Calculated properties

At the DFT (r2SCAN) level, Y2Ag2SeSTe2 (Cm) shows a mixing energy relative to YAgSeTe and YAgSTe in the R-3m structure of 8.761 meV/atom.